First-principles data

- SrPo in Fm-3m: r2SCAN+rVV10 mean on site force constant (Sr) 57 N/m, mean on site force constant (Po) 61 N/m
- Ca₂YBiO₆ (calcium yttrium bismuth oxide) in R3, 300 K: DFT (r2SCAN) lattice thermal conductivity (a) 8.0 W/(m K), lattice thermal conductivity (b) 8.0 W/(m K), lattice thermal conductivity (c) 7.1 W/(m K)